Computed values

Crystal & Space group & Method & Result \\
\hline
HgAg$_{2}$SiSe$_{3}$S & Cm, #8 & MPB, on r2SCAN+rVV10 with the gap of HSE06 & least pitch of two waveguides at 1550 nm 1304 nm \\
Sc$_{4}$Ge$_{3}$O$_{12}$ & P$\bar{1}$, #2 & r2SCAN & bulk modulus 206 GPa \\
Mg$_{4}$TeSe$_{2}$S & P$\bar{4}$m2, #115 & r2SCANh & calculated least direct gap 3.27 eV; calculated band gap with spin-orbit coupling 3.03 eV; density 3.20 g/cm³; energy above competing phases 34 meV/atom \\
CdPd$_{3}$Zr$_{2}$ & P4mm, #99 & r2SCAN & formation energy -0.7 eV per atom \\